Computed values

- Y4MnFe2AlO12 (P2_1/c): r2SCAN shear modulus of elasticity 89 GPa, Young's modulus of elasticity 232 GPa
- MgAlBO4 (Pnma): G0W0 with the Bethe-Salpeter equation (from r2SCAN) calculated optical bandgap at the G0W0/BSE level 9.30 eV, lowest direct exciton energy (G0W0+BSE) 9.39 eV, calculated excitonic binding energy entering the optical bandgap 0.69 eV
- Rb2AuBi (Cmcm): r2SCAN+rVV10 ΔHf -0.5 eV/atom
- ZrW (Fd-3m): r2SCAN ΔHf 0.2 eV/atom
- SrScBrO6 (P312): r2SCAN calculated Eg^dir 2.02 eV
- BaSr2MnPHF4 (R3m), (01-15) facet: r2SCAN (remark: may be polar) γ_surf 0.6 J/m2
- Zr3C (P3m1): r2SCAN ΔHf -0.5 eV/atom
- Sr2BiFeO6 (P2_1/c): r2SCAN+U shear modulus of elasticity 72 GPa, Young's modulus of elasticity 185 GPa
- gallium orthoniobate (GaNbO4) (C2/m): r2SCAN net magnetic moment μ 0.0 μ_B/atom
- Pr2Cd6O8(O2) (C2/m): r2SCAN ΔHf -1.8 eV/atom
- MgSi2B12 (Cmc2_1): r2SCAN ρ 2.47 g cm⁻³, energy above the convex hull of competing phases 24 meV per atom, atomization energy per atom 5.80 eV/atom
- CoPd7Si4 (P-6): r2SCAN ΔHf -0.6 eV/atom
- Mg3ScAlN4 (P6_3mc): r2SCAN volume per atom 12 Å³/atom
- Hf3WN6 (R-3): r2SCAN net magnetic moment μ 0.0 μ_B/atom
- CrTeI (P3m1): HSE06 calculated E_gap 0.9 eV
- K2Pt3TiCl12 (P-1), (011) facet: r2SCAN γ_surf 0.1 J/m2